Calculated properties

According to ωB97M-V//r2SCAN+rVV10 with a CCSD(T) cluster correction, the reaction SnH4(g) + H* → SnH3* + H2(g) (exchange with a surface group; the molecule's Sn atom gives one of its own H atoms to the leaving group, and takes the surface's) at a surface Si atom on H-covered Si(110) (1.25 nm² cell) (remark: not checked against measurements) has an adsorption energy prior to reaction, negative for binding of -0.22 eV, a reaction energy from separated reactants to separated products of -0.45 eV, an energy of the adsorbed products relative to the separated reactants, before desorption of -0.50 eV and an E_des of the gaseous product of 0.05 eV. At the RPBE//r2SCAN+rVV10 level, the reaction O-Hf(C5H5)(NMe2)2* + MeOH → O-Hf(C5H5)(NMe2)(OMe)* + HNMe2 (co-reactant's ligand exchange; following O-H* + HfCp(NMe2)3 → O-Hf(C5H5)(NMe2)2* + HNMe2; the grafted Hf is bonded to one O of the surface) on hydroxylated α-cristobalite SiO₂(101) with 4.9 single silanols per nm² (slab model with a 1.63 nm² lateral cell) (remark: not checked against measurements) shows an adsorption energy prior to reaction, negative for binding of -0.26 eV, a reaction energy from separated reactants to separated products of -0.84 eV, a ΔE_rxn from the separated reactants to the separated products, at the most favourable site found of -1.02 eV, an energy of the adsorbed products relative to the separated reactants, before desorption of 0.08 eV and an E_des of the gaseous product of -0.92 eV.